{"compound": "Pt₃InGa₂ intermetallic", "space_group": "P6/mmm", "system": "spin-orbit: if heavy", "method": "the Boltzmann equation for a metal (r2SCAN, scaled by Ziman's formula, with PBEsol's spin-orbit correction)", "phonon-limited resistivity at 77 K from the Ziman formula (r2SCAN, including any spin-orbit correction) [μΩ-cm]": 3.40}
{"compound": "SiC₉", "space_group": "Pnnm", "method": "r2SCAN+rVV10", "ΔEf [eV/atom]": 0.08}